Simulation summary

## gaseous tetrakis(dimethylamido)zirconium (Zr(NMe2)4), C atom (bonded to 3 H and N; one of 8 alike), isolated molecular species
RPBE ΔSCF on r2SCAN+rVV10 geometries results
remark: its lab check passed, but lacked some of these elements
binding energy E_b of the carbon 1s level with respect to the vacuum level on a scale anchored to one measured peak: 290.74 eV
C 1s chemical shift referenced to the carbon atom bonded to 4 H in the free CH4 molecule: -0.10 eV